First-principles data

B3LYP-D4/C-PCM predicts that the second transition state in the aqueous cleavage of the B-O bond of B(OH)2-OSi(OH)3 (a cluster model of borosilicate glass) by HF2⁻ (no further explicit waters, etchant at 1 mol/L, associative path; at this point: B-O breaks and H transfer) has a B–O distance to the leaving group of 2.241 Å and an abs(ν_imag) of 154 cm^-1.
B3LYP-D4/C-PCM gives the second intermediate in the aqueous cleavage of the B-O bond of BF2-OSi(OH)3 (a cluster model of borosilicate glass) by HF with H3PO4 (3 further explicit waters, etchant at 1 mol/L, its parts already together, associative path; at this point: adduct) a B–O distance to the leaving group of 1.510 Å.